formula; system; theory; remark; initial-state Ga 1s core-level shift (CLS) from the mean Ga binding energy in the defect-free film [eV]; initial-state contribution to the Ga 1s binding energy shift, referenced to the same atom with no defect present [eV]
amorphous In-Ga-Zn oxide (In:Ga:Zn = 2:3:1); "Ga atom (bonded to 4 O; 3.87 Å from the defect) at an O vacancy holding two H (charge 0; as two H on metals; the missing O was bonded to 2 In, 1 Ga and 1 Zn; nearest metals In at 1.8 Å, Ga at 2.1 Å, Zn at 2.4 Å, In at 2.4 Å and In at 3.4 Å)"; r2SCAN; "not checked against measurements; a learned potential made the glass; with the core hole its sign may differ"; -0.45; -0.13
InGaZnO4 in the amorphous phase; "Ga atom (bonded to 4 O; 3.54 Å from the defect) at interstitial H (charge -1; as a hydroxyl; nearest metals Ga at 2.4 Å, Zn at 2.6 Å, In at 2.8 Å, Ga at 3.1 Å and Zn at 3.3 Å)"; r2SCAN; "not checked against measurements; a learned potential made the glass; metals trap two of the electrons, and in HSE06 such forms are almost never as stable as charge +1; includes a lasting rearrangement of the glass; without the cell's charged background, about 0.2 eV higher per unit of positive charge; with the core hole its sign may differ"; 0.64; 0.17
amorphous In-Ga oxide (In:Ga = 1:1); "Ga atom (bonded to 4 O; to 5 O without the defect; 2.72 Å from the defect) at an O vacancy (charge 0; the missing O was bonded to 1 In and 3 Ga; nearest metals In at 1.5 Å, Ga at 1.6 Å, Ga at 2.7 Å, Ga at 2.7 Å and Ga at 3.1 Å)"; r2SCAN; "not checked against measurements; a learned potential made the glass; includes a lasting rearrangement of the glass; with the core hole its sign may differ"; 0.19; 0.07
amorphous In-Ga oxide (In:Ga = 3:1); "Ga atom (bonded to 4 O; 3.97 Å from the defect) at an O vacancy (charge 0; the missing O was bonded to 3 In and 1 Ga; nearest metals Ga at 1.6 Å, In at 1.9 Å, In at 2.4 Å, In at 2.5 Å and In at 3.7 Å)"; r2SCAN; "not checked against measurements; a learned potential made the glass; with the core hole its sign may differ"; 0.67; 0.06